Simulation summary

InAsSe$_{3}$ [C2/m, No. 12] by r2SCAN+rVV10 -> magnetization M 0.00 μ_B/atom
Zr$_{2}$VB$_{2}$ [P4/mbm, No. 127] by DFT-r2SCAN -> magnetization M 0.00 μ_B/atom